Computed values

- MnPd2As in Fm-3m: DFT (r2SCAN) log moment slope with log volume 0.28, hydrostatic bulk modulus 140 GPa
- Ni12CrGe3 in P4/mmm, #123: DFT (r2SCAN) log moment slope with log volume 3.09, hydrostatic bulk modulus 210 GPa
- Pt3Co in R-3m, #166: DFT (r2SCAN) log moment slope with log volume 0.43, hydrostatic bulk modulus 245 GPa
- NiVNb6 in I4/mmm, #139: DFT (r2SCAN) log moment slope with log volume 9.01, hydrostatic bulk modulus 169 GPa